| formula | case | functional | remark | change from the bulk in the spacing between cation layers 1 and 2 (counted from the face with the higher vacuum level) [%] | change from the bulk in the spacing between cation layers 2 and 3 (counted from the face with the higher vacuum level) [%] | change from the bulk in the spacing between cation layers 3 and 4 (counted from the face with the higher vacuum level) [%] | change from the bulk in the spacing between cation layers 4 and 5 (counted from the face with the higher vacuum level) [%] | change from the bulk in the spacing between cation layers 5 and 6 (counted from the face with the higher vacuum level) [%] |
|---|---|---|---|---|---|---|---|---|
| free-standing Hf0.5Zr0.5O2 slab (parent phase: monoclinic P21/c, orientation: (001), cation layers: 6) | Hf/Zr in alternate layers, double-sided adsorption, 3 H2O per side, cell area 27 Å² | r²SCAN+rVV10 | not checked against measurements; some molecules are loosely bound and turn easily; sensitive to the arrangement of H | 0.9 | -0.1 | -0.2 | -0.9 | -1.5 |